Task: estimate the r²SCAN+U, with HSE06's ε∞ result for Gd7Ti8O26 [P1].
Answer: highest vibration at Γ, with the longitudinal shift 818 cm⁻¹ and largest principal refractive index 2.17

Task: estimate the r²SCAN+U, with HSE06's ε∞ result for monoclinic CuMnO2.
Answer: highest vibration at Γ, with the longitudinal shift 747 cm⁻¹

Q: What does r²SCAN, with HSE06's ε∞ give for Gd5C2Cl9 [P21/c]?
A: The highest vibration at Γ, with the longitudinal shift is 1195 cm⁻¹ and the width of negative permittivity between 770 and 1250 cm⁻¹ is 0 cm⁻¹.

Task: estimate the r²SCAN+U, with HSE06's ε∞ result for K2Fe2O(BO3)2 [P321].
Answer: highest vibration at Γ, with the longitudinal shift 1359 cm⁻¹ and largest principal refractive index 1.70

Q: What does r²SCAN+U, with HSE06's ε∞ give for CuNiV4O12 [P-1]?
A: The highest vibration at Γ, with the longitudinal shift is 998 cm⁻¹ and the static birefringence is 1.38.

Task: estimate the r²SCAN+rVV10, with HSE06's ε∞ result for Ca4MnTe5 [I-4].
Answer: highest vibration at Γ, with the longitudinal shift 225 cm⁻¹

Q: What does r²SCAN, with HSE06's ε∞ give for Mn2InCr3Se8 [R-3m]?
A: The highest vibration at Γ, with the longitudinal shift is 281 cm⁻¹ and the largest principal refractive index is 2.94.

Q: What does r²SCAN+U, with HSE06's ε∞ give for Mn3Nb6O11 [P-3m1]?
A: The highest vibration at Γ, with the longitudinal shift is 689 cm⁻¹ and the largest principal refractive index is 2.70.

Q: What does r²SCAN+U, with HSE06's ε∞ give for Mg4VO5 [I4/m]?
A: The highest vibration at Γ, with the longitudinal shift is 705 cm⁻¹ and the polar coupling factor 1/ε∞ − 1/ε0 is 0.194.

Q: What does r²SCAN, with HSE06's ε∞ give for GdScO3 [Pnma]?
A: The highest vibration at Γ, with the longitudinal shift is 697 cm⁻¹ and the static birefringence is 0.69.

Task: estimate the r²SCAN+U, with PBEsol+U's ε∞ result for WMo2O6 [P42/mnm].
Answer: highest vibration at Γ, with the longitudinal shift 819 cm⁻¹

Q: What does r²SCAN, with HSE06's ε∞ give for Mg5NiO6 [C2/m]?
A: The highest vibration at Γ, with the longitudinal shift is 705 cm⁻¹.

Task: estimate the r²SCAN, with PBEsol+U's ε∞ result for Tl2MnSnTe4 [I-42m].
Answer: highest vibration at Γ, with the longitudinal shift 200 cm⁻¹

Task: estimate the r²SCAN+U, with HSE06's ε∞ result for Mg5VO6 [C2/m].
Answer: highest vibration at Γ, with the longitudinal shift 707 cm⁻¹ and polar coupling factor 1/ε∞ − 1/ε0 0.203

Task: estimate the r²SCAN, with HSE06's ε∞ result for ScMoO4 [P2/c].
Answer: highest vibration at Γ, with the longitudinal shift 844 cm⁻¹

Task: estimate the r²SCAN+U, with HSE06's ε∞ result for NaTiF4 [Pbcn].
Answer: highest vibration at Γ, with the longitudinal shift 691 cm⁻¹ and static birefringence 0.119

Q: What does r²SCAN+U, with HSE06's ε∞ give for Li4Mn3Fe(BO3)4 [P1]?
A: The highest vibration at Γ, with the longitudinal shift is 1378 cm⁻¹.

Task: estimate the r²SCAN+U, with HSE06's ε∞ result for ZnCo3Fe8O16 [P-4m2].
Answer: highest vibration at Γ, with the longitudinal shift 661 cm⁻¹ and static birefringence 0.0023

Task: estimate the r²SCAN+U, with HSE06's ε∞ result for Zn3ScMo2O8 [P-1].
Answer: highest vibration at Γ, with the longitudinal shift 688 cm⁻¹ and largest principal refractive index 2.36

Task: estimate the r²SCAN, with PBEsol+U's ε∞ result for Sc3VO6 [R-3].
Answer: highest vibration at Γ, with the longitudinal shift 719 cm⁻¹ and static birefringence 0.082

Q: What does r²SCAN+U, with HSE06's ε∞ give for Mn3Ta2O8 [I41/a]?
A: The highest vibration at Γ, with the longitudinal shift is 875 cm⁻¹ and the static birefringence is 1.17.

Q: What does r²SCAN+U, with HSE06's ε∞ give for CaCu3Sn4O12 [Im-3]?
A: The highest vibration at Γ, with the longitudinal shift is 730 cm⁻¹.

Task: estimate the r²SCAN, with HSE06's ε∞ result for trirutile Cr2WO6.
Answer: highest vibration at Γ, with the longitudinal shift 848 cm⁻¹ and largest principal refractive index 2.47

Q: What does r²SCAN+U+rVV10, with HSE06's ε∞ give for Fe7Ti5O18 [P1]?
A: The highest vibration at Γ, with the longitudinal shift is 757 cm⁻¹.